compound; symmetry; system; theory; remark; ¹⁷O isotropic hyperfine coupling constant [MHz]; anisotropic ¹⁷O hyperfine coupling constant b (A∥ = a + 2b) [MHz]; C_Q(¹⁷O) [MHz]; ∫(ρ↑ − ρ↓) dV over the atom's Voronoi cell [electrons]
ordered Hf0.5Zr0.5O2; Pc; N-for-O substitution neighboring a N-for-O substitution, polar orthorhombic phase, Hf and Zr in alternate (001) planes, charge +3, spin 1/2, on the O site with 2 Hf and 1 Zr at a mean 2.11 Å and the O site with 2 Hf and 2 Zr at a mean 2.19 Å, about C1 symmetry, nucleus: O with 2 Zr at 2.14 to 2.31 Å and 2 Hf at 2.19 Å, 4.39 Å from the atom with the most spin; DD-PBE0 on HSE06 geometries; -; -2.85; -1.23; -0.68; 0.007
β-Ga2O3; C2/m; Hf-for-Ga substitution neighboring a Ga vacancy, charge -1, spin 1/2, on the Ga site with 4 O at a mean 1.84 Å and the Ga site with 4 O at a mean 1.84 Å, about Cs symmetry, nucleus: O with 3 Ga at 1.86 to 2.04 Å, 2.73 Å from the atom with the most spin, mean of 2 alike; DD-PBE0 on HSE06 geometries; this charge is never the stable one; -3.49; -4.96; -2.50; 0.025